Simulation summary

RbAgBr3 in I4/m, neutral O interstitial, 30-atom cell by DFT-r2SCAN → density of states within about 0.4 eV of the Fermi level 0.262 states/eV per atom
Sr5Au4Ge in P4/mmm, no. 123, barium atom occupying a strontium lattice site (BaSr) (site 3 of 3), site fraction 1/20 by DFT-r2SCAN → density of states within about 0.4 eV of the Fermi level 0.551 states/eV per atom
ordered NbAs0.125P0.875 in Amm2, no. 38 by r2SCAN+SOC → density of states within about 0.4 eV of the Fermi level 0.240 states/eV per atom
Pd4Cu in I4/mmm, no. 139, zinc atom occupying a copper lattice site (ZnCu), site fraction 1/5 by DFT-PBEsol → density of states within about 0.4 eV of the Fermi level 1.392 states/eV per atom
ordered Sc3In0.5Ga0.5 in P4/mmm, no. 123 by DFT-r2SCAN → density of states within about 0.4 eV of the Fermi level 1.361 states/eV per atom
Cu3In7 in Im-3m, no. 229, neutral copper-on-indium antisite defect (CuIn) (4-fold site), supercell size: 40 atoms by SOGGA → density of states within about 0.4 eV of the Fermi level 0.385 states/eV per atom
ZrMn3In6 in Pm by DFT-r2SCAN → density of states within about 0.4 eV of the Fermi level 0.506 states/eV per atom, spin polarisation near the Fermi level -24.85 %, largest spin moment on one atom 4.153 μB, energy of mixing from Mn2In3 and Zr2In3 in the P4/m structure -2.584 meV/atom
Pt6CuSb in P4/mmm, no. 123, cobalt atom occupying a platinum lattice site (CoPt) (next to 4 Cu and 8 Pt), site fraction 1/24 by HISS → density of states within about 0.4 eV of the Fermi level 0.385 states/eV per atom, spin polarisation near the Fermi level 2.43 %, largest spin moment on one atom 2.589 μB
MnFe5 in P1 by r2SCAN-L → density of states within about 0.4 eV of the Fermi level 1.248 states/eV per atom
TaWMo3N5 in P3m1, neutral Ta-on-W antisite, 40-atom cell by DFT-HSE06 → density of states within about 0.4 eV of the Fermi level 0.350 states/eV per atom
Zr2Fe3Ge in P6_3/mmc, no. 194, neutral zirconium vacancy defect (VZr), supercell size: 36 atoms by DFT-HSE06 → density of states within about 0.4 eV of the Fermi level 0.411 states/eV per atom, spin polarisation near the Fermi level -12.25 %, net spin moment of the cell 35.56 μB, largest spin moment on one atom 2.925 μB
FeB-type titanium monosilicide in Pnma, no. 62, magnesium atom occupying a silicon lattice site (MgSi), doped with 6.25% magnesium by DFT-HSE06 → density of states within about 0.4 eV of the Fermi level 0.343 states/eV per atom
RuZn3Cd3 in C2/m by SCAN+rVV10 → density of states within about 0.4 eV of the Fermi level 0.372 states/eV per atom
UIr2Ge2 in I4/mmm, no. 139, palladium atom occupying an iridium lattice site (PdIr), site fraction 1/10 by DFT-PBEsol (remark: not the ground state) → density of states within about 0.4 eV of the Fermi level 1.546 states/eV per atom, spin polarisation near the Fermi level 63.33 %, net spin moment of the cell 11.22 μB, largest spin moment on one atom 1.979 μB
Ca2ZnGa7 in P-4m2, no. 115, neutral zinc-on-gallium antisite defect (ZnGa) (site 1 of 5), supercell size: 30 atoms by HISS → density of states within about 0.4 eV of the Fermi level 0.194 states/eV per atom
Pd7ZnAs2Te2 in I4/mmm, no. 139, neutral palladium vacancy defect (VPd) (10-fold site), supercell size: 24 atoms by r2SCAN+rVV10 → density of states within about 0.4 eV of the Fermi level 0.412 states/eV per atom
Co3Cu4Al7 in P4/mmm, no. 123, zinc atom occupying an aluminum lattice site (ZnAl) (site 1 of 4), doped with 14.3% zinc by PBEsol+SOC → density of states within about 0.4 eV of the Fermi level 0.373 states/eV per atom, net spin moment of the cell 0.455 μB, largest spin moment on one atom 0.478 μB, largest orbital moment on one atom, in size 0.021 μB
orthorhombic Cu2GeSe3 in Imm2, Sn substituting for Ge, 1 in 5 by DFT-HSE06 (remark: doubtful: the average over energy may be far from the value at the Fermi level itself, and can even change the other way) → density of states within about 0.4 eV of the Fermi level 0.051 states/eV per atom
Mg5In in Amm2, no. 38 by DFT-r2SCAN → density of states within about 0.4 eV of the Fermi level 0.372 states/eV per atom
ordered Ga1.5Al0.5NSb in P1, no. 1, neutral antimony-on-gallium antisite defect (SbGa) (site 6 of 6), supercell size: 32 atoms by SCAN+rVV10 → density of states within about 0.4 eV of the Fermi level 0.207 states/eV per atom
LaSnSe in I4/mmm by MVS → density of states within about 0.4 eV of the Fermi level 0.399 states/eV per atom
HfRhNi4 in F-43m, Mn substituting for Rh, 1 in 4 by mBEEF → density of states within about 0.4 eV of the Fermi level 0.793 states/eV per atom, spin polarisation near the Fermi level -30.09 %, net spin moment of the cell 10.65 μB, largest spin moment on one atom 4.037 μB
Mg3TiTa3N8 in R-3m, no. 166, neutral tantalum vacancy defect (VTa), supercell size: 30 atoms by OFR2 → density of states within about 0.4 eV of the Fermi level 0.221 states/eV per atom
LaAuZn2In in I-4m2, no. 119, magnesium atom occupying an indium lattice site (MgIn), site fraction 1/5 by DFT-r2SCAN → density of states within about 0.4 eV of the Fermi level 0.617 states/eV per atom
LaNi2Ag3 in P6/mmm, no. 191 by DFT-PBEsol → density of states within about 0.4 eV of the Fermi level 0.506 states/eV per atom
AuIn2 in Fm-3m, no. 225, hafnium atom occupying an indium lattice site (HfIn), doped with 12.5% hafnium by DFT-r2SCAN → density of states within about 0.4 eV of the Fermi level 0.393 states/eV per atom
Ba2SrMg in P4/mmm, no. 123, indium atom occupying a magnesium lattice site (InMg), site fraction 1/8 by DFT-r2SCAN → density of states within about 0.4 eV of the Fermi level 1.156 states/eV per atom
Ti2Ge in I4/mmm, no. 139 by OFR2 → density of states within about 0.4 eV of the Fermi level 0.981 states/eV per atom
LaNiGe in P6_3/mmc, no. 194, neutral nickel vacancy defect (VNi), supercell size: 24 atoms by DFT (LDA) → density of states within about 0.4 eV of the Fermi level 0.880 states/eV per atom
Heusler ScNi2Al by DFT-HSE06 → density of states within about 0.4 eV of the Fermi level 0.449 states/eV per atom
Sc3GaN in Pm-3m by DFT-PBEsol → density of states within about 0.4 eV of the Fermi level 0.421 states/eV per atom
U3RuRh2Sn3 in P-6, no. 174 by DFT (LDA) → density of states within about 0.4 eV of the Fermi level 2.015 states/eV per atom, spin polarisation near the Fermi level 69.97 %, largest spin moment on one atom 1.765 μB